When the CsReN2F2 (001) surface in C2/c (6.1 Å thick film) is calculated with PBE, the electron affinity χ is 3.62 eV. When a neutral Al-on-Sb antisite (next to 1 Al and 3 Ga) in Ga2AlPSb2 in P3m1 (24-atom cell, from the pure elements) is calculated with r2SCAN, the formation enthalpy is 1.84 eV. When ordered Cd0.5Zn0.5Sn0.5Ge0.5O3 in R3 is calculated with PBE, the crystal density is 6.405 g/cm3, the mean NN distance is 1.985 Å, the lattice parameter a is 5.323 Å, the lattice parameter c is 14.74 Å, the average distance between Sn and its 6 nearest neighbours is 2.098 Å and the average distance between Ge and its 6 nearest neighbours is 1.957 Å. We ran PBE on the ordered In0.4Ga0.6As (11-20) surface in R3m (4.1 Å thick film) (remark: doubtful: it includes the strain energy of another functional's geometry) and found that its surface energy per unit area is 0.37 J/m². When an isolated sheet of InSbTe3 in R3m (2L) is calculated with PBE+D3(BJ) (remark: doubtful), the average DOS within approximately ±0.2 eV of the Fermi level is 0.118 states/eV per atom. We ran rev-vdW-DF2 on WAsBr in Pm and found that its average DOS within approximately ±0.4 eV of the Fermi level is 0.456 states/eV per atom. When the 2H-AlN (10-10) surface (8.1 Å thick film) is calculated with PBE, the ionization energy is 5.63 eV. In experiments on AlN (P63mc), the ionisation energy is 9.5 eV (air-exposed epitaxial film, unchanged after sputter and anneal, synchrotron ARUPS). We ran PBEsol on the LaMnAs (100) surface in P4/nmm (6.0 Å thick film) and found that its mean NN distance is 2.541 Å, its slab thickness d between the centres of the outermost atoms is 4.683 Å and its shortest interatomic distance is 2.369 Å.